Simulation summary

Task: estimate the r2SCAN ΔSCF on r2SCAN+rVV10 geometries result for an O atom (bonded to 2 Si of the surface) of reacted MeSO3H (split into CH4O2S (with no bond to the surface) and O (on Si)) on Si(100)-(2×1):H,OH with one of each on every dimer and all OH along the same edge of the row (surface coverage 0.85 nm⁻²) (remark: not checked against measurements; the surface is metastable, as it has a lower form; other products may be lower).
Answer: initial-state part of the O 1s shift (relative to O bonded to S in gaseous MeSO3H) -0.08 eV

Task: estimate the r2SCAN ΔSCF on r2SCAN+rVV10 geometries result for an O atom (bonded to C, and to La of the surface; accepting an H bond from O) of intact adsorbed hexafluoroacetylacetone (enol) on bare hexagonal La2O3(0001) (coverage 0.83 per nm²) (remark: its lab check passed, but had no case like this; the substrate's O line converged slowly).
Answer: initial-state component of the O 1s binding energy shift with respect to the substrate line 1.57 eV